According to HSE06+D3(BJ), NbSe3S8 (space group #5) (remark: doubtful: the cell and its end members may not have kept one structure) has an excess enthalpy over a mechanical mixture of C2 SeS2 and C2 NbS2 of 267.6 meV per atom.

According to rev-vdW-DF2, NbSeS4 (space group C2/c) (remark: doubtful: the cell and its end members may not have kept one structure) has an excess enthalpy over a mechanical mixture of C2 SeS2 and C2 NbS2 of 122.4 meV per atom.